Simulation summary

| Compound | Case | Theory | Remark | C_Q (e²qQ/h) of ¹⁷O [MHz] |
|---|---|---|---|---|
| low-density a-InGaZnO4 (ρ = 5.53 g/cm³) | O atom (bonded to 2 In and 1 Zn; 3.43 Å from the defect) at an O vacancy (charge 0; the missing O was bonded to 1 In, 2 Ga and 1 Zn; nearest metals Zn at 1.5 Å, Ga at 1.7 Å, Ga at 2.3 Å, In at 2.4 Å and Ga at 3.7 Å) | LAK on r2SCAN geometries | such values missed their lab check; a learned potential made the glass | 4.60 |